Task: estimate the MACE-MPA-0 (machine-learned potential) result for CsNa2Sb (Fm-3m).
Answer: K0 16 GPa

Q: What does DFT-PBEsol give for HgCdZnSe3 (Imm2)?
A: The modulus of rigidity (Hill average) is 17.83 GPa, the Young's modulus (Voigt–Reuss–Hill average) is 48.35 GPa, the VRH Poisson's ratio is 0.355, the vL (polycrystal) is 3.512 km/s, the vt (polycrystal) is 1.663 km/s and the Debye temperature (elastic) is 187.1 K.

Q: What does HSE06+D3 give for trigonal AlGa3TeSe3 (P3m1)?
A: The computed Eg^dir is 1.460 eV and the directionally averaged hole effective mass (harmonic mean) is 0.455 m₀.

Q: What does OFR2 give for orthorhombic GaAl3Au2Hf2 (Fmmm) (remark: doubtful: it includes the strain energy of another functional's geometry)?
A: The ΔHf is -0.49 eV/atom.